Fe4 Ga1 Ge1 Sn2 [I4mm] by MACE-MPA-0 (machine-learned potential) -> formation energy from the elements 0.2 eV/atom